{"compound": "the reaction CH3CH* → CH3* + CH* on Si-terminated ZrSi2(021) (axes c < a < b)", "method": "harmonic transition-state theory on RPBE//rev-vdW-DF2", "log10 of the forward rate constant in s⁻¹ (200 °C)": -8.4, "log10 of the forward rate constant in s⁻¹ (300 °C)": -4.7, "log10 of the forward rate constant in s⁻¹ (400 °C)": -2.0, "log10 of the backward rate constant in s⁻¹ (300 °C, per site at unit coverages)": -11.5}
{"compound": "gas-phase dissociative electron attachment e⁻ + SeMe(CF3) → Se(CF3)⁻ + CH3", "method": "CCSD(T)//ωB97X-D3(BJ)", "remark": "not checked against measurements", "thermochemical threshold energy at 0 K [eV]": -0.15}